Calculated properties

Compound, System, Method, Remark, Result
carbon interstitial (C_i) in the vicinity of the SiO2–4H-SiC(11-20) interface, "2.5 Å deep in a-SiO2 from interface 2, coordination 2 O + 1 Si (q = +2), 2 O + 1 Si (q = -2)", HISS, one site in one model; includes a wider rearrangement of the stack; its rebonding leaves an atom further out short of a bond; the same calculation in HSE06 missed its lab check, transition level above valence band of 4H-SiC (0/-1) 3.00 eV; transition level above valence band of 4H-SiC (-1/-2) 3.64 eV
interstitial O near the interface of Al2O3 on 4H-SiC(0001), "5.0 Å into the 4H-SiC from interface 2, the C face, (000-1), of 4H-SiC against Al2O3, bonded to 1 C + 2 Si at charge +2, bonded to 3 Si at charge -2", HSE06, one site in one model; involves a charge that breaks a bond of the interface's own; this method missed its lab check, transition level above valence band of 4H-SiC (0/-1) 2.54 eV; transition level below conduction band of 4H-SiC (0/-1) 0.60 eV; transition level above valence band of amorphous Al2O3 (0/-1) 5.09 eV; transition level below conduction band of amorphous Al2O3 (0/-1) 0.35 eV; transition level above valence band of 4H-SiC (-1/-2) 2.97 eV; transition level below conduction band of 4H-SiC (-1/-2) 0.17 eV